We ran r2SCAN meta-GGA on defect complex of an oxygen vacancy and an added nitrogen atom near the a-SiO₂/a-InGaZnO₄ heterointerface (at a depth of 0.8 Å in amorphous InGaZnO₄ from interface 1) (remark: one site in one model; the glass itself may hold the carrier; includes a wider rearrangement of the stack; the same calculation in HSE06 missed its lab check) and found that its +3/0 trap level above the valence band edge of amorphous InGaZnO₄ is 1.10 eV.